Calculated properties

am-InGaZnO4, O atom (neighbours Ga at 1.83 Å (which has 4 O), In at 2.07 Å (6 O), In at 2.13 Å (6 O)), sample from quench run 8, no defects, structurally rearranged to lower energy, line broadening of 1 eV, absolute energy scale set by the measured peak of ZnO
functional: r2SCAN with a full core hole
remark: such values missed their lab check; a learned potential made the glass
rising-edge energy at 0.25 Mb in the O K-edge absorption spectrum: 531.70 eV
E_centroid (O K-edge XAS, 528–548 eV): 538.60 eV
O K-edge XAS peak position (1st of 3 peaks): 533.0 eV
absorption peak position E_peak at the O K edge (peak 2 of 3): 535.0 eV
hν at O K-edge XAS peak 3 of 3: 538.7 eV

InGaZnO4 (R3m) with Sb on 6.25% of the Zn sites (7.7×10²⁰ cm⁻³), crystal with Ga and Zn in separate layers, periodic array of neutral dopants, at the undoped r2SCAN lattice, site symmetry m, no spin-orbit coupling
functional: DFT-r2SCAN
remark: not checked against measurements
doping-induced valence band edge shift (aligned at the host cores): -0.067 eV
VBM spectral weight: 86 %
Sb contribution to the valence band maximum: 0.1 %
change in CBM energy due to doping, with the host atom cores as reference: 0.394 eV
conduction-band-edge spectral weight after doping: 58 %
fraction of the conduction band edge state on antimony: 13 %

amorphous In-Zn-O with In:Zn = 1:1, O atom (bonded to 4 In; 3.30 Å from the defect) at an O vacancy (charge 0; the missing O was bonded to 1 In and 3 Zn; nearest metals In at 1.5 Å, Zn at 1.7 Å, Zn at 2.4 Å, Zn at 2.4 Å and In at 3.4 Å)
functional: DFT-r2SCAN
remark: not checked against measurements; a learned potential made the glass; with the core hole its sign may differ
O 1s XPS binding energy shift (initial-state approximation) referenced to the mean of all O sites in the defect-free film: -0.11 eV
initial-state O 1s core-level shift (CLS) from the same atom's binding energy in the pristine structure: 0.05 eV

fivefold site on the (01-12) surface of GaF3, reaction Ga* + F* + Ga(NMe2)3(g) → Ga(NMe2)* + GaF(NMe2)2(g) at a top Ga atom (originally bonded to 5 F), in-plane supercell area: 2.01 nm2
functional: rev-vdW-DF2//r2SCAN+rVV10
remark: not checked against measurements; a state may be metastable; a structure isn't fully relaxed; its electronic state is in doubt
reaction energy of ligand uptake: 0.55 eV

bare Rh(111), surface Rh atom (bonded to 2 H and 9 Rh; 0.1 Å above the adsorbate-free surface's top heavy atom; one of 6 alike) beside reacted trisilylamine (split into H3NSi3 (on Rh) and 6 × H (on Rh)), coverage 1.01 per nm²
functional: r2SCAN+rVV10
remark: other products may be lower
Rh-H bond distance: 1.88 Å
minimum Rh–Rh bond length: 2.64 Å
largest bond length d(Rh–Rh): 2.70 Å

amorphous In-Ga oxide (In:Ga = 3:1), O atom (bonded to 2 In and 1 Ga; to 3 In and 1 Ga without the defect; 1.94 Å from the defect) at an O vacancy (charge +2; the missing O was bonded to 4 In; nearest metals In at 2.0 Å, In at 2.2 Å, In at 2.3 Å, In at 3.0 Å and Ga at 3.2 Å)
functional: HSE06 on r2SCAN geometries
remark: such values missed their lab check; a learned potential made the glass
NQCC C_Q for ¹⁷O: 3.94 MHz

the gas-phase reaction CH3CH2SH + cyclo[OSiH2OSiH2OSiH2OSiH2] → CH3CH2SSiH2OSiH2OSiH2OSiH2OH, second reactant: a molecular model of a siloxane ring of four Si; surface modeled: silica
functional: ωB97M-V//ωB97X-D3(BJ)
Eckart tunneling correction factor for the highest transition state at 100 °C: 1.2
Eckart tunneling correction factor for the highest transition state at 200 °C: 1.1
Eckart tunneling correction factor for the highest transition state at 300 °C: 1.1
Eckart tunneling correction factor for the highest transition state at 400 °C: 1.1

gaseous SiH2(PMe3), name: dihydrido(trimethylphosphine)silicon
functional: ωB97M-V//ωB97X-D3(BJ)
remark: the ion is at best metastable
Si-centred 3p character of the orbital holding the additional electron in the fragmented anion: 98 %
√⟨r²⟩ for the orbital holding the added electron in the fragmented anion: 2.0 Å

H–Si(110) (every top-layer Si singly H-terminated), (dimethylamino)trimethylsilane adsorbed, 1.25 nm² periodic slab model
functional: r2SCAN+rVV10
shortest H–H distance between the molecule and the surface: 2.29 Å

third transition state in the aqueous cleavage of the Si-Si bond of SiH(OSiH3)(SiH3)-SiH3 (a cluster model of silicon's native oxide) by water, 3 further explicit waters, in pure water, associative path; at this point: Si-Si breaks and 2 H transfers
functional: B3LYP-D4/C-PCM
Si–Si distance to the leaving group: 3.416 Å
abs(ν_imag): 72 cm-1

TaOCl⁺ + Cl + 2e⁻ channel in electron ionization of gaseous TaOCl2
functional: CCSD(T)//ωB97X-D3(BJ)
remark: not checked against measurements
thermochemical threshold Eth(0 K): 13.14 eV

one H atom filling a single Ti vacancy 4.7 Å beneath the Si-terminated (111) facet of TiSi2 (C54), axes a < b < c, H sits at the side of the vacancy, whose formation is included
functional: BEEF-vdW on rescaled rev-vdW-DF2 geometries
remark: the same calculation in rev-vdW-DF2 missed its lab check on pure metals; the clean surface is partly reconstructed
substitution energy (H taken from gaseous ½ H2, Ti returned to solid Ti): 4.13 eV

Al1 N1 Ti2 [P63/mmc], W_Ti center
functional: RPBE on r2SCAN geometries
remark: not checked against measurements
defect formation energy of dissolved W, chemical potentials fixed by bulk W and bulk Ti: 1.88 eV

freestanding HfO2 membrane with (001) faces and 6 cation layers, derived from the polar oIII polymorph (Pca2_1), polar axis along c, uptake of 2 HF per face per 26 Å² cell, face polarity as cut
functional: one-shot HSE06 on r2SCAN+rVV10 orbitals and geometries
remark: not checked against measurements
E(parent bulk) − E(monoclinic P21/c bulk): 71.9 meV per cation

rutile (TiO2), W_Ti center, charge +1, spin 1/2, about D2h symmetry, nucleus: O with 3 Ti at 1.94 to 1.99 Å, 3.49 Å from the atom with the most spin, mean of 4 alike
functional: DFT-HSE06
¹⁷O HFC principal value Aii (lowest in magnitude): -0.02 MHz
oxygen-17 hyperfine interaction tensor eigenvalue with the middle absolute value: -0.24 MHz
¹⁷O principal hyperfine coupling constant (largest in magnitude): -0.75 MHz
core correction A1c to the ¹⁷O Fermi-contact hyperfine coupling: -0.14 MHz

α-cristobalite SiO2(101) with 4.9 single silanols per nm², reaction O-Ru(EtCp)* + H2O → O-Ru(OH)* + EtCpH (co-reactant's ligand exchange; following O-H* + Ru(EtCp)(dmpd) → O-Ru(EtCp)* + Hdmpd; the grafted Ru is bonded to one O and one OH of the surface; dmpd = 2,4-dimethylpentadienyl), 1.63 nm² cell
functional: HSE06-D3(BJ)//r2SCAN+rVV10
remark: r2SCAN+rVV10 missed its lab check on barriers; a lower path may exist; a spin crossing wasn't calculated
activation energy from the adsorbed state: 1.32 eV
saddle-point energy relative to the separated reactants: 0.44 eV
ΔE‡_rev (referenced to an intermediate): 0.36 eV
overall activation energy, largest rise from any state to a later one, with desorption included: 3.79 eV